At the LDA level, Ca₂PtNi₃ in R3̄m shows a DOS within ~0.4 eV of EF of 0.760 states/eV per atom.
At the r2SCAN level, neutral germanium on the iron site (Ge_Fe) (site 2 of 2) in Fe₆GaGe in P6̄m2 (supercell size: 24 atoms) shows a DOS within ~0.4 eV of EF of 0.554 states/eV per atom, a degree of spin polarisation around EF of -33.73 %, a net μ_spin per cell of 42.75 μ_B and a highest spin moment of any atom of 2.679 μ_B.
According to vdW-DF2, LaPd₄AlIn in I4̄m2 has a DOS within ~0.4 eV of EF of 0.446 states/eV per atom and a ΔE_mix vs. I4/mmm LaPd₄In₂ and I4/mmm LaPd₄Al₂ of 17.74 meV per atom.
According to HSE06, substitutional oxygen on the carbon site (O_C) in Zr₃CN₂ in P6̄m2 (1 of 6 replaced) has a DOS within ~0.4 eV of EF of 0.216 states/eV per atom.